First-principles data

| formula | case | method | remark | ⁹¹Zr Fermi contact term A_iso [MHz] |
|---|---|---|---|---|
| monoclinic zirconium(IV) oxide | Mg-Nb pair (Mg_Zr–Nb_Zr), charge -2, spin 1/2, about C1 symmetry, nucleus: Zr with 7 O at 2.06 to 2.28 Å, 3.44 Å from the atom with the most spin | PBEsol on HSE06 geometries | hardly checked against measurements for such a metal; the isotropic part is numerically unsure by about 3 MHz; the isotropic part lacks core polarization | -12.8 |